Within GFN1-xTB (tight binding), cubic TiS2 [Fd-3m] (+1.5% biaxial strain in the (001) plane) (remark: without LO-TO splitting) is found to have a highest optical phonon frequency at Γ of 330 cm-1. LiBiSn2O6 [R3, rhombohedral] was studied in PET-MAD-S 1.6+D3(BJ) (machine-learned potential), where its V/N equals 12 Å3/atom. CaZn5 [P6/mmm, hexagonal] was studied in DFT (PBE), where its incompressibility equals 61 GPa. Within HSE06@PBE, MgCdZnO3 [P1, triclinic] (ordered Cm structure with 56% unlike-atom pairs) is found to have a calculated energy band gap of 2.5 eV. TaPbSe2 [P-6m2, hexagonal] (-2% uniaxial deformation along [11-20]) was studied in DFT (r2SCAN), where its lowest optical phonon frequency at Γ (imaginary shown as negative) equals 21.79 cm-1. Co3O4 [Fd-3m] (+2.4% biaxial strain in the (111) plane, other dimensions held) was studied in DFT (PBEsol), where its net spin moment equals 0.0 μB per atom. Within DFT (r2SCAN), HfB2 [P6/mmm] (on the lattice of AlB2) is found to have an average DOS within approximately ±0.2 eV of the Fermi level of 0.079 states/eV per atom. W3MnCo4P4 [Pm, monoclinic] (+1.6% biaxial (010) strain at constant perpendicular cell length) was studied in DFT (PBEsol), where its net spin moment equals 0.3 μB per atom. ordered Hg0.4Zn0.6S0.6Se0.4 [R3m, rhombohedral] was studied in DFT (PBE), where its V/N equals 24 Å3/atom. Within EAM (force field), Cu2AuAl [Fm-3m, cubic] (at p = 7.5 GPa) is found to have a V/N of 13 Å3/atom. NiAs-type nickel bismuthide [P63/mmc, hexagonal] (biaxially strained by -1.6% in the (11-20) plane) was studied in MACE-MPA-0 (machine-learned potential), where its energy difference ΔE with respect to the unstrained lattice equals 4.583 meV atom⁻¹ and its average in-plane stress (σ_xx + σ_yy)/2 (tensile > 0) equals -2.365 GPa. WMo2N3 [C2/m, monoclinic] (-2.4% uniaxial deformation along [001]) was studied in DFT (PBEsol), where its largest W–ligand distance in the first coordination shell equals 2.148 Å and its mean transverse strain ε_trans equals 0.718 %. Within DFT (PBEsol), ScAl2N3 [P63mc, hexagonal] ([1-100], [11-20] shear strain component = +3.38%) is found to have a lowest optical phonon frequency at Γ (imaginary shown as negative) of 73.12 cm-1, an average ε_∞ of 5.558 and an orientationally averaged refractive index in the long-wavelength limit of 2.357. Within DFT-LDA, YTaO4 (yttrium tantalate) [P-4m2, tetragonal] is found to have a lowest optical phonon frequency at Γ (imaginary shown as negative) of -151.7 cm-1, an average ε_∞ of 5.960, an orientationally averaged refractive index in the long-wavelength limit of 2.441 and a signed birefringence (n_ε − n_ω) of -0.253. ordered Cd0.5Zn0.5S [P3m1, trigonal] (-1.2% uniaxial deformation along [0001]) was studied in DFT (PBEsol), where its V/N equals 22 Å3/atom. Fe6PtGa [P4/mmm, tetragonal] was studied in PET-OMat-S (machine-learned potential) (remark: without LO-TO splitting), where its highest optical phonon frequency at Γ equals 274 cm-1.